DFT results

Q: What does RPBE//rev-vdW-DF2 give for adsorbed CH₃C(O)₂CHC(CH₃)O on Mo(321) (remark: the same calculation in rev-vdW-DF2 missed its lab check; some starts fell apart, so it may be short-lived)?
A: The formation energy (against CH4(g), H2O(g) and H2(g)) is 4.01 eV.

Task: estimate the harmonic transition-state theory on optB88-vdW//rev-vdW-DF2 result for SiCl₂N(CH₃)₂_ad → SiClN(CH₃)₂_ad + Cl_ad on RhSi(011) (MnP-type, Si-terminated, axes b < a < c) (remark: the same calculation in rev-vdW-DF2 missed its lab check on barriers).
Answer: log10 of the forward rate constant in s⁻¹ (200 °C) 10.3, log10 of the forward rate constant in s⁻¹ (300 °C) 10.7, log10 of the forward rate constant in s⁻¹ (400 °C) 11.1 and log10 of the backward rate constant in s⁻¹ (300 °C, per site at unit coverages) 6.6

Q: What does PBEsol ΔSCF on r²SCAN+rVV10 geometries give for an In atom (in CH3In; bonded to C, and to 2 N of the surface) of reacted InMe3 (split into CH3In (on N) and 2 × CH3 (on Al)) on clean AlN(101̄0) (coverage 1.08 × 10¹⁴ cm⁻²) (remark: its lab check passed, but had no case like this; its calibration, in a metal, may not carry over; other products may be lower)?
A: The core-level In 3d5/2 binding energy (from the vacuum level of the adsorbate-free surface, calibrated to one measured line) is 450.17 eV.

Q: What does dielectric-dependent r²SCAN hybrid on r²SCAN geometries give for interstitial C at the 90° Shockley partial in Si in Fd-3m (Burgers vector 1/6⟨112⟩, line along ⟨110⟩, glide plane (111), core structure: glide set, with the double-period reconstruction, one defect per 15.4 Å of line) (remark: the same calculation in r2SCAN missed its lab check)?
A: The binding energy to the dislocation (positive if they attract, charge 0) is 1.90 eV.

Task: estimate the rev-vdW-DF2 result for SiF₂I₂/NiSi(111) with mixed Ni/Si termination (remark: this method missed its lab check on binding energies).
Answer: harmonic free energy of adsorption at 10 Pa (200 °C) 0.75 eV, harmonic free energy of adsorption at 10 Pa (300 °C) 1.00 eV and harmonic free energy of adsorption at 10 Pa (400 °C) 1.26 eV

Q: What does HSE06 ΔSCF on r²SCAN+rVV10 geometries give for a C atom (in C5H14InO; bonded to 3 H and In; one of 2 alike) of reacted InMe2(OiPr) (turned into C5H14InO (with H from the slab, on O)) on SiO₂(101) (α-cristobalite, single SiOH: 4.9 nm⁻²) (coverage 0.61 × 10¹⁴ cm⁻²) (remark: not checked against measurements; other products may be lower)?
A: The core-level C 1s binding-energy shift (relative to C bonded to 3 H and In in gaseous InMe2(OiPr)) is -0.31 eV.

Task: estimate the r²SCAN-D4//ωB97X-D3(BJ) result for the dissociation of gaseous Ta(SH)₄ into Ta(SH)₃ and SH (remark: not checked against measurements; a ground state's spin is unsure).
Answer: bond dissociation energy at 0 K 3.83 eV

Q: What does r²SCAN+rVV10 give for the reaction Hf(NMe2)4 → C8H23HfN4* + H* (by C-H scission; Hf(NMe2)4 = tetrakis(dimethylamido)hafnium) at a full inhibitor layer of pyrrole (bound by pyrrole → C4H4N* + ½ H2; 4.0 per nm²), less one molecule per cell, on pristine Cu(111) (in-plane cell area 1.48 nm²)?
A: The Bader charge of the reacting C atom at the transition state is 0.59 e and the Bader charge of the reacting H atom at the transition state is -0.23 e.

Q: What does r²SCAN+rVV10//rev-vdW-DF2 give for the reaction of adsorbed Ti(CH₃)₂ with adsorbed H to form adsorbed Ti(CH₃) and adsorbed CH₄ on the Al-terminated (110) facet of Al₃Ti (remark: the same calculation in rev-vdW-DF2 missed its lab check; the saddle is only one stage's, and another may be higher; a lower minimum lies just before the saddle; DFT didn't follow the whole path)?
A: The activation barrier from the separately adsorbed reactants is 0.83 eV.

Q: What does DFT-PBEsol give for randomly distributed Si_Ta substitutional defects in hexagonal tantalum nitride in P6̄m2 (concentration 6% on the tantalum sublattice, 2.9 per 100 sites overall)?
A: The density of states at the Fermi level is 0.095 states/(eV atom).

Task: estimate the r²SCAN-D4/SMD//B3LYP-D4 result for the aqueous cleavage of the Si-O bond of Si(CH2SiH3)(OH)2-OSiH3 (a cluster model of a low-k film or a silane's monolayer) by H3PO4 (3 further explicit waters, etchant at 1 mol/L, associative path) (remark: this method missed its lab check).
Answer: Gibbs energy of the product complex relative to the separated reactants (25 °C) 13.3 kJ/mol

Q: What does DFT-HSE06 give for monoclinic P21/c ZrO₂ with 12.5% of the cation sites substituted by Ta and 3.12% left vacant for charge compensation (zero stress, one Zr₂₇Ta₄O₆₄ special quasirandom structure (SQS)) (remark: not checked against measurements)?
A: The mean optical permittivity is 4.54.

Task: estimate the harmonic transition-state theory on r²SCAN+rVV10//rev-vdW-DF2 result for the reaction Al(N(CH3)2)3I* → Al(N(CH3)2)2I* + N(CH3)2* on Al-terminated γ-TiAl(110) (remark: the same calculation in rev-vdW-DF2 missed its lab check on barriers; the slab's lower magnetic state isn't used).
Answer: log10 of the forward rate constant in s⁻¹ (200 °C) 7.0, log10 of the forward rate constant in s⁻¹ (300 °C) 8.1, log10 of the forward rate constant in s⁻¹ (400 °C) 8.8 and log10 of the backward rate constant in s⁻¹ (300 °C, per site at unit coverages) 1.5

Task: estimate the scalar-relativistic LDA result for the He + Ni system (two neutral atoms in free space) (lowest-energy electronic solution found, vs. two non-interacting atoms) (remark: not checked against measurements).
Answer: interaction energy (2 Å apart) 0.021 eV, interaction energy (2.2 Å apart) 0.000 eV, interaction energy (2.4 Å apart) -0.013 eV, interaction energy (2.6 Å apart) -0.021 eV and interaction energy (2.8 Å apart) -0.025 eV

Q: What does rev-vdW-DF2 give for SiH₂Br₂(ads) on TaSi₂(101̄2) with Si termination (remark: some starts fell apart, so it may be short-lived)?
A: The shortest bond from adsorbate Si to surface Ta is 2.65 Å, the shortest bond from adsorbate Si to surface Si is 2.67 Å, the shortest bond from adsorbate H to surface Ta is 1.90 Å, the longest Br-Si bond length within the adsorbate is 2.31 Å and the longest Si-H bond length within the adsorbate is 1.73 Å.

Task: estimate the DD-RSH-CAM result for the point defect Ta_Zr in rhombohedral PZT 50/50 in R3m (remark: this charge state isn't settled).
Answer: distance from the Ta atom to its nearest neighbour, O (charge +1) 1.88 Å, displacement of the Ta atom from the lattice site (charge +1) 0.05 Å, distance from the Ta atom to its nearest neighbour, O (charge 0) 1.86 Å and displacement of the Ta atom from the lattice site (charge 0) 0.05 Å